DFT results

Cu9 K2 S6 in P1 / r²SCAN / E_form: -0.45 eV atom⁻¹